| compound | symmetry | theory | bulk modulus [GPa] |
|---|---|---|---|
| Ge2Mg3Sr | C2/m | r2SCAN | 48 |